Computed values

Crystal & Space group & Functional & avg. 1NN shell distance (Ru site) [Å] \\
\hline
Ru7Si2O12 & C2/c, #15 & r²SCAN & 2.140 \\